clean strained-Ge (001) surface (2×1, −3.0% in-plane strain), neutral Al atom on Ge's site, slab model with a 1.20 nm² lateral cell | r2SCAN+rVV10 (remark: this method missed its lab check) | energy of the atom in the sixth layer relative to the ninth layer: -0.01 eV
clean strained-Si (001) surface (2×1, −1.5% in-plane strain), neutral Pb atom on Si's site, slab model with a 2.29 nm² lateral cell | r2SCAN+rVV10 (remark: this method missed its lab check) | energy of the atom in the sixth layer relative to the ninth layer: -0.03 eV
H-covered Si(001)-2×1, neutral Al atom on Si's site, 2.36 nm² cell | r2SCAN+rVV10 (remark: this method missed its lab check; a state is metallic, and so sensitive to the k-mesh) | sixth-layer segregation energy relative to the ninth layer, negative if favourable: -0.01 eV | segregation energy from the ninth atomic layer to the top atomic layer, with that site's H gone to the gas as ½ H2 (negative if favourable): -0.23 eV